Calculated properties

Q: What does a mean-field microkinetic model on optB88-vdW//rev-vdW-DF2 (worse than guessing on published processes) give for thermal ALD of Rh on Rh(111) from [RhCl(CO)2]2, then NH3 (doses: 10 Pa for 2 s then 100 Pa for 10 s, with 5 s purges) (remark: this model missed its lab check; depends on steps whose barriers are unknown; the model has no sink for the precursor's carbon, so any that stays limits growth; unlimited, CVD-like growth from an endless supply of gas)?
A: The net growth per cycle (GPC) of Rh at 300 °C is 3.6 atoms/nm² and the net growth per cycle (GPC) of Rh at 400 °C is 170 atoms/nm².